Simulation summary

Formula & Space group & Case & Theory & Result \\
\hline
sodium lithium titanium oxide Na3LiTi2O6 & C2/m, No. 12 & - & HSE06 & E_f -2.6 eV atom⁻¹ \\
thallium strontium fluoride Tl2SrF4 & I4/mmm, No. 139 & - & HSE06 & E_f -2.7 eV atom⁻¹ \\
Hg2MoO4·H2O & P1, No. 1 & - & r2SCAN+rVV10 & atomic volume 14 A^3/atom \\
HfBF & P-3m1, No. 164 & - & r2SCAN+rVV10 & magnetic moment 0.0 μB/atom \\
KNbB2O6 & Pmn21 & - & r2SCAN & theoretical minimum direct band gap 4.06 eV \\
ScOF & Pmmn & - & r2SCAN, of the electrons alone, at long wavelengths & birefringence magnitude 0.271; refractive index n 1.864 \\
Nb3N4 & P63/m & - & r2SCAN & ρ_calc 5.93 g cm⁻³; decomposition energy (negative if stable) 195 meV per atom; cohesive energy (E_coh) 6.51 eV atom⁻¹; density of states at the Fermi level 0.56 per eV per atom \\
sodium lead fluoride NaPbF3 & R3c, No. 161 & - & HSE06 & theoretical band gap E_g 5.7 eV \\
KTi3TaO9 & Pmn21 & - & r2SCAN & E_f -3.2 eV atom⁻¹ \\
potassium niobium oxide KNb2O5 & I-4m2, No. 119 & wavelength: 633, thickness: 10 & PBEsol, for the best-conducting or the mean polarisation & lowest plasmon resonance energy (max-conductivity or avg. polarization) 1.61 eV \\
Pb2Si5N8 & Pmn21, No. 31 & - & r2SCAN, averaged at 300 K & mean hole effective mass m_h* 2.54 m₀ \\
barium lanthanum silver chloride BaLaAgCl6 & P-6, No. 174 & - & PBEsol & static dielectric constant ε_0 10 \\